1. Ba1 Fe7 La1 in R-3m, No. 166, transition: Curie: PBE force theorem, Monte Carlo T_C (magnetic force theorem) 879 K
2. Co4 S5 Se3 in R3, No. 146, transition: Curie: PBE force theorem, Monte Carlo T_C (magnetic force theorem) 293 K